Computed values

Cd4SeSTe2 in No. 6, under biaxial strain of +2.4% in the (001) plane by Stillinger-Weber (force field) -> volume 30.8 Å³ per atom
MgS in P63mc by DFT-LDA -> mean electron effective mass 0.25 electron masses
ordered Hg0.5Zn0.5Cl2, 2D sheet, uniaxial strain of +1.5% in the sheet plane, transverse to the shortest primitive vector by revPBE -> electron affinity 4.95 eV
SnZn3Hf4O12 in Im-3, +2.4% uniaxial strain along [110], other dimensions held by GGA-PBEsol -> uniaxial stress, positive in tension 7.112 GPa
Fe2CoNi in P3m1 by MACE-MPA-0 (machine-learned potential) -> elastic constant C44 40.96 GPa, Poisson's ratio (Hill average) 0.362, longitudinal speed of sound in a polycrystal 5.245 km/s, transverse speed of sound in a polycrystal 2.438 km/s, elastic Debye temperature 360.9 K
Mg4Hg3O7 (magnesium mercury oxide) in No. 166 by GGA-PBEsol (remark: doubtful) -> density of states within about 0.4 eV of the Fermi level 0.062 states/eV per atom
HfGaN2F in No. 187 by PET-MAD-S 1.6 (machine-learned potential) -> bulk modulus 187 GPa
aluminum monoselenide, 2D sheet, +1.5% uniaxial strain along the shortest lattice vector, other dimensions fixed by r2SCAN meta-GGA -> calculated band gap 1.87 eV
Mg2Co2Nb2O9 in P-3c1 by PBE+U -> formation energy -2.61 eV per atom
TiSi2C3 in No. 156, under biaxial strain of -2.25% in the (0001) plane by DFT-LDA -> volume 10.6 Å³ per atom
RuCoPdSi6 (ruthenium cobalt palladium silicide) in No. 107 by PET-OMat-S (machine-learned potential) -> volume 14.7 Å³ per atom
PbHfN2 (lead hafnium nitride) in No. 129 by CHGNet 0.3.0 (machine-learned potential) -> volume 16.8 Å³ per atom
NbWB4 (niobium tungsten boride) in No. 187 by PET-OMat-S (machine-learned potential) -> elastic constant C44 214.5 GPa
LaBiAl2O6 (lanthanum bismuth aluminum oxide) in No. 164 by MACE-MPA-0+D3(BJ) (machine-learned potential) -> formation energy -2.73 eV per atom
Ag3In2Sn intermetallic in No. 123, ε_[100] = +0.75%, uniaxial by r2SCAN meta-GGA -> density of states within about 0.2 eV of the Fermi level 0.352 states/eV per atom, energy relative to the unstrained cell 0.000 meV/atom, uniaxial stress, positive in tension 0.251 GPa
W4SSe7 in P3m1, +1.2% uniaxial strain along [1-100] by PBE+D3(BJ) -> volume 19.7 Å³ per atom